First-principles data

With r2SCAN+rVV10, we obtain for InSnSiSb (Pc) a calculated energy band gap of 0.00 eV.